{"formula": "interstitial C near the interface of SiO2 on 4H-SiC(1-100)", "case": "1.0 Å into the amorphous SiO2 from interface 2, bonded to 1 C + 1 O at charge +2, bonded to 1 C + 1 O + 1 Si at charge -2", "xc": "HISS", "remark": "one site in one model; one charge is only metastable; includes a wider rearrangement of the stack; the defect moves or rebonds away from this site; not converged with the cell's size; the same calculation in HSE06 missed its lab check", "position of the 0/-1 charge transition level relative to the valence-band maximum of 4H-SiC [eV]": 4.40}